| Crystal | Symmetry | Case | Theory | Remark | Result |
|---|---|---|---|---|---|
| LiAg2SbSe4 | I-4 | - | hybrid DFT (HSE06) | - | calculated energy gap between occupied and unoccupied states 1.176 eV |
| monoclinic aluminium niobate | - | manganese atom occupying an aluminum lattice site, substitution level 1/6 | r²SCAN+rVV10 | - | calculated energy gap between occupied and unoccupied states 1.345 eV |
| orthorhombic CrLaS3 | Pnma, #62 | - | WC | - | calculated energy gap between occupied and unoccupied states 0.035 eV |
| pyrite-type palladium pernitride | - | tin atom occupying a palladium lattice site, substitution level 1/16 | hybrid DFT (HSE06) | - | calculated energy gap between occupied and unoccupied states 0.000 eV |
| cubic Cu4SnSr | F-43m, #216 | iron atom occupying a copper lattice site, substitution level 1/16 | DFT (LDA) | doubtful: the moment doesn't fit the electron count, so bands are partly filled on this k-mesh | calculated energy gap between occupied and unoccupied states 0.000 eV |
| rhombohedral BaFe2O8P2 | R-3, #148 | tin atom occupying a phosphorus lattice site, 12.5% Sn doping | r²SCAN+rVV10 | doubtful: the run may have ended in a false, metastable or unconverged electronic or spin state | calculated energy gap between occupied and unoccupied states 0.000 eV |
| triclinic Mo2Si16W9 | P1, #1 | large pair separation | DFT-PBEsol | - | calculated energy gap between occupied and unoccupied states 0.000 eV |
| wurtzite indium(III) nitride | P6_3mc, #186 | lithium atom occupying an indium lattice site, substitution level 1/18 | MS0 | - | calculated energy gap between occupied and unoccupied states 0.000 eV |
| titania(B) | C2/m, #12 | phosphorus atom occupying an oxygen lattice site (site 2 of 4), substitution level 1/24 | r²SCAN+D3(BJ)-ATM | - | calculated energy gap between occupied and unoccupied states 0.982 eV |
| triclinic Pb7S4Se3 | P1, #1 | arsenic atom occupying a selenium lattice site (site 2 of 3), substitution level 1/6 | DFT-PBEsol | - | calculated energy gap between occupied and unoccupied states 0.000 eV |
| cubic barium iron tantalate (Ba2FeTaO6) | Fm-3m, #225 | - | AM05 | not the ground state | calculated energy gap between occupied and unoccupied states 0.091 eV |
| hexagonal BaTiO3 | P63/mmc | Na substituting for Ba (site 1 of 2), 1 in 6 | hybrid DFT (HSE06) | - | calculated energy gap between occupied and unoccupied states 1.594 eV; total spin moment per cell 1 μ_B; highest spin moment of any atom 0.796 μ_B |
| rhombohedral Sb2Se2Te | R-3m, #166 | - | rVV10 | - | calculated energy gap between occupied and unoccupied states 0.179 eV |
| zinc-blende HgSe | F-43m | Sn substituting for Se, 25% Sn | hybrid DFT (HSE06) | doubtful: the moment doesn't fit the electron count, so bands are partly filled on this k-mesh | calculated energy gap between occupied and unoccupied states 0.000 eV; total spin moment per cell 1.183 μ_B; highest spin moment of any atom 0.269 μ_B |
| Cd2Zn2Se3Te | Pm | neutral Te-on-Zn antisite (site 2 of 4), 32-atom cell | vdW-DF-C09 | - | calculated energy gap between occupied and unoccupied states 0.000 eV |
| Sn6Ge3Si5 | Cm | Ga substituting for Sn (site 3 of 6), 1 in 18 | DFT (r2SCAN) | - | calculated energy gap between occupied and unoccupied states 0.000 eV |
| trigonal SiSn | P-3m1, #164 | phosphorus atom occupying a silicon lattice site (next to 4 Sn), 25% P doping | PBEsol+D3(BJ) | - | calculated energy gap between occupied and unoccupied states 0.000 eV |
| β-tungsten disilicide | - | rhodium atom occupying a silicon lattice site, substitution level 1/18 | DFT-PBEsol | - | calculated energy gap between occupied and unoccupied states 0.000 eV |
| orthorhombic KTl | Cmce, #64 | neutral potassium-site vacancy (next to 4 K and 6 Tl), simulation box of 24 atoms | DFT (LDA) | doubtful: the moment doesn't fit the electron count, so bands are partly filled on this k-mesh | calculated energy gap between occupied and unoccupied states 0.000 eV |
| In4Ga3P6As | R3m | Ge substituting for P (site 1 of 6), 1 in 18 | hybrid DFT (HSE06) | - | calculated energy gap between occupied and unoccupied states 0.000 eV |
| trigonal AlIn3Sb4 | P3m1, #156 | - | DFT-PBEsol | - | calculated energy gap between occupied and unoccupied states 0.000 eV |
| lithium niobate-type magnesium metatitanate | - | iron atom occupying a magnesium lattice site, substitution level 1/8 | hybrid DFT (HSE06) | - | calculated energy gap between occupied and unoccupied states 2.155 eV; total spin moment per cell 4 μ_B; highest spin moment of any atom 3.596 μ_B |
| KAgOsCl6 | P312 | I substituting for Cl, 1 in 18 | hybrid DFT (HSE06) | - | calculated energy gap between occupied and unoccupied states 1.393 eV; total spin moment per cell 6 μ_B; highest spin moment of any atom 1.379 μ_B |
| SnSb4Te7 | P-3m1 | Ge substituting for Sb (site 1 of 2), 1 in 12 | rMS-RPBEl | - | calculated energy gap between occupied and unoccupied states 0.000 eV |